Simulation summary

Ga9 Nb4 Zn1 (Cmmm) by PBEsol => magnetic moment per atom 0.00 μB/atom
Hf1 O50 W24 (P3) by r²SCAN => magnetic moment per atom 0.00 μB/atom
Sn2GeRuS4 (P1) by r²SCAN => magnetic moment per atom 0.00 μB/atom
Ge1 Hg1 S1 (Pmn2_1) by r²SCAN+rVV10 => magnetic moment per atom 0.00 μB/atom
F1 Nb2 O5 Sn1 (Pmm2) by r²SCAN => magnetic moment per atom 0.00 μB/atom
TcCo3Si4 (R3) by r²SCAN => magnetic moment per atom 0.25 μB/atom
Al7 Ge1 Sc3 Zn1 (Cmcm) by r²SCAN => magnetic moment per atom 0.00 μB/atom
Cd2 Mg1 O4 Sr1 (Pmn2_1) by r²SCAN => magnetic moment per atom 0.00 μB/atom
B1 Be2 Cu1 S4 (Pnma) by r²SCAN+rVV10 => magnetic moment per atom 0.00 μB/atom
C5 Ti4 Zr1 (R-3m) by r²SCAN => magnetic moment per atom 0.00 μB/atom
As4 Be1 Ga1 In1 Sn1 (I-4) by r²SCAN => magnetic moment per atom 0.00 μB/atom
alpha-LiGaO2 by r²SCANh => magnetic moment per atom 0.00 μB/atom
C4 Ti2 V1 W1 (I-4m2) by r²SCAN (remark: the magnetic order is undecided) => magnetic moment per atom 0.00 μB/atom
Hf1 N2 O3 Si2 (Pbam) by r²SCAN => magnetic moment per atom 0.00 μB/atom
Ni3 O5 Si1 (C2/m) by r²SCAN => magnetic moment per atom 0.00 μB/atom
Be1 Mo1 Ru3 Si2 (Pnma) by r²SCAN => magnetic moment per atom 0.00 μB/atom
Al3 Co2 Mn1 (P-3m1) by r²SCAN => magnetic moment per atom 0.77 μB/atom
Br9 Cs3 Mg1 Ti1 (P6_322) by r²SCAN => magnetic moment per atom 0.00 μB/atom
As11 Si2 (P2/m) by r²SCAN+rVV10 => magnetic moment per atom 0.00 μB/atom
Ce1 O16 Zr7 (P-4m2) by r²SCAN => magnetic moment per atom 0.00 μB/atom
Y3Zr9Pt9Au3Sb14As2 (R3) by r²SCAN => magnetic moment per atom 0.00 μB/atom
chalcopyrite AgAlSe2 (I-42d) by r²SCAN+rVV10 => magnetic moment per atom 0.00 μB/atom
Al1 O3 Sc1 (P6_3cm) by HSE06 => magnetic moment per atom 0.00 μB/atom
Os2 P2 Th1 (P3_221) by r²SCAN => magnetic moment per atom 0.00 μB/atom
Cl2 Sr2 Te5 (P-4m2) by rev-vdW-DF2 => magnetic moment per atom 0.00 μB/atom
Cd(IO3)2 (P21/c) by r²SCAN+rVV10 => magnetic moment per atom 0.00 μB/atom
Ti4CN3 (R-3m) by r²SCAN => magnetic moment per atom 0.00 μB/atom
Li2ZnTe2 (Fdd2) by r²SCAN+rVV10 => magnetic moment per atom 0.00 μB/atom
Al6 C9 Hf5 (R-3m) by r²SCAN => magnetic moment per atom 0.00 μB/atom
O6 Rb2 Zn5 (P-4m2) by HSE06 => magnetic moment per atom 0.00 μB/atom
LiNbTcBi (F-43m) by r²SCANh => magnetic moment per atom 0.00 μB/atom
Si1 Ta1 (Cmcm) by r²SCAN => magnetic moment per atom 0.00 μB/atom